Calculated properties

Ir2B3 [P63/mmc] | r²SCAN | shear modulus 111 GPa | Young modulus 297 GPa | Poisson coefficient 0.34 | density 13.6 g cm⁻³ | B 288 GPa | universal anisotropic index 1.4
SrCu(SO4)2 [P-1] | HSE | computed minimum direct band gap 4.13 eV
C2H6N4S2 [C2/c] | r²SCAN+rVV10 | shortest H–N bond length 1.01 Å | shortest C–N bond length 1.32 Å | shortest C–S bond length 1.69 Å
AsOF [P2_1/c] | r²SCAN+rVV10 | occupation n_4s per As atom 1.5 | As 4s-band center vs. VBM (occupied states) -6.68 eV | occupation n_4p per As atom 1.6 | As 4p-band center vs. VBM (occupied states) -3.84 eV | occupation n_2p per O atom 4.9 | O 2p-band center vs. VBM (occupied states) -3.26 eV
In2Ag3Ba [Cmcm] | r²SCAN | abs. cross section per particle volume (small sphere in water, 400–700 nm) 20 μm²/μm³ | abs. cross section per particle volume (small sphere in water, 700–1350 nm) 4.7 μm²/μm³
Ni3Hf7 [P6_3mc] | r²SCAN | shortest Hf–Ni bond length 2.54 Å
IrK3O5 [P3_121] | HSE | maximum absolute local magnetic moment on Ir (atomic-sphere integration) 0.65 μ_B | maximum absolute local magnetic moment on O (atomic-sphere integration) 0.37 μ_B
GaC5NH5I3 [P-1] | r²SCAN+rVV10 | conduction-band effective mass 9.10 m0